Simulation summary

GGA-PBE predicts that the oxygen-bridged dimer NC–Si(NH)–O–Si–Cl on a surface strained by +1% has a destabilisation due to strain and steric congestion of 1.03 eV per dimer. GGA-PBE predicts that the H2N-Si-NH-Si-Br dimer configuration has a destabilisation due to strain and steric congestion of 0.39 eV per dimer and an E_ion of 4.70 eV.